At the r2SCAN level, NaMoF4 in P-1 shows a density of 4.10 g/cm^3, an energy above the lowest-energy combination of other phases of 8 meV per atom and an energy of cohesion of 4.45 eV atom⁻¹. At the r²SCAN+rVV10 level, ThOSe in P4/nmm shows a density of 9.52 g/cm^3 and an energy of cohesion of 7.27 eV atom⁻¹. Experimentally, it has a density of 9.61 g/cm³ (PbFCl type, directly measured density). According to PBE, CuRbS in Cmcm, no. 63 has a density of 2.84 g/cm^3, an energy above the lowest-energy combination of other phases of 11 meV per atom and an energy of cohesion of 3.20 eV atom⁻¹. At the r²SCAN+U level, VMn$_2$O$_6$ in P2$_1$, no. 4 shows a density of 4.99 g/cm^3, an energy above the lowest-energy combination of other phases of 20 meV per atom and a DOS at E$_F$ of 0.01 per eV per atom. At the r2SCAN level, CsCl-type AuHo shows a density of 13.38 g/cm^3, an energy above the lowest-energy combination of other phases of 36 meV per atom and a DOS at E$_F$ of 0.46 per eV per atom. At the r²SCAN+rVV10 level, La2InSe4Cl in Pmc21 shows a density of 5.90 g/cm^3, an energy above the lowest-energy combination of other phases of 73 meV per atom and an energy of cohesion of 4.76 eV atom⁻¹. According to r2SCAN, AgCs$_2$Sb in Cmcm, no. 63 has a density of 4.84 g/cm^3 and an energy of cohesion of 2.20 eV atom⁻¹. According to r2SCAN, CuFe$_4$P in P-3m1, no. 164 has a density of 7.69 g/cm^3, an energy of cohesion of 4.34 eV atom⁻¹ and a DOS at E$_F$ of 0.338 per eV per atom. According to r²SCAN+U, CrMn$_2$O$_4$ spinel in Fd-3m, no. 227 has a density of 4.80 g/cm^3 and an energy above the lowest-energy combination of other phases of 214 meV per atom. At the PBE level, CrNa$_2$S$_2$ in Cmc2$_1$, no. 36 shows a density of 2.49 g/cm^3, an energy above the lowest-energy combination of other phases of 124 meV per atom and an energy of cohesion of 3.30 eV atom⁻¹. At the r2SCAN level, Cs$_2$B$_6$H$_6$ in Fm-3m, no. 225 shows a density of 2.55 g/cm^3, an energy above the lowest-energy combination of other phases of 28 meV per atom and an energy of cohesion of 4.12 eV atom⁻¹. According to r2SCAN, AlPt$_4$Y in P6$_3$mc, no. 186 has a density of 14.66 g/cm^3, an energy above the lowest-energy combination of other phases of 79 meV per atom, an energy of cohesion of 6.11 eV atom⁻¹ and a DOS at E$_F$ of 0.23 per eV per atom.